First-principles data

NbMoCo6 in P-6m2, -1.2% uniaxial strain along [11-20]; PBE; lattice parameter a 5.132 Å; lattice constant c 4.124 Å; density ρ 9.655 g/cc; nearest-neighbor distance averaged over all atoms 2.471 Å; d_min(Nb–first shell) 2.536 Å; longest Nb–neighbour distance in the first coordination sphere 2.583 Å